ordered Al₀.₅Ga₀.₅P (space group No. 115), neutral Ga-on-Al antisite (GaAl), supercell size: 32 atoms, reference: pure elements
functional: PET-MAD-S 1.6 (machine-learned potential)
defect formation enthalpy ΔH_f: 0.43 eV

body-centered tetragonal tin (space group No. 139)
functional: DFT (PBE)
ρ × λ parallel to the c axis: 6.797 10⁻¹⁶ Ω m²